Simulation summary

* Cs2CaBr2I2 (I4/mmm): DFT-r2SCAN enthalpy of formation -2.17 eV atom⁻¹
* gamma-GaSe, +4.5% shear deformation between [11-20] and [1-100]: DFT (LDA) softest optical mode frequency at q = 0 (negative if unstable) 55.60 1/cm
* Be2Si2P3Sb (C2): optB88-vdW (remark: doubtful: it includes the strain energy of another functional's geometry) enthalpy of formation -0.26 eV atom⁻¹
* Ta4Nb (P-1): DFT-HSE06 volume 18.1 A^3/atom
* NaLiCdTiO4 (I-4), -1.5% biaxial strain in the (001) plane: DFT-PBEsol softest optical mode frequency at q = 0 (negative if unstable) 133.0 1/cm, one-third of the trace of the high-frequency dielectric tensor 3.632, zero-frequency electronic refractive index (directional average) 1.906, refractive index difference ne − no 0.084
* TiNbRu2 (Cmcm): DFT-PBEsol (remark: doubtful: the average over energy may be far from the value at the Fermi level itself, and can even change the other way) DOS within ~0.2 eV of EF 1.018 states/eV per atom
* ZnSiPSb (Cc), biaxial ε∥ = -1.5%, (001) plane: DFT-r2SCAN softest optical mode frequency at q = 0 (negative if unstable) 76.44 1/cm
* LuInOSe2 (P4/nmm), on the lattice of LaInOSe2: MACE-MPA-0 (machine-learned potential) (remark: without LO-TO splitting) highest Γ-point phonon frequency 396 1/cm